[HSE06] Ca4Bi2O (I-42d): theoretical least direct gap = 1.01 eV
[r2SCAN+rVV10] AgGaP2S6 (C2), orbitals: Ag Ga P S: share of Ga p at the bottom of a free layer's empty states = 0.00 %, share of P s at the bottom of a free layer's empty states = 9 %, share of P p at the bottom of a free layer's empty states = 3 %, share of S s at the bottom of a free layer's empty states = 10 %, share of S p at the bottom of a free layer's empty states = 37 %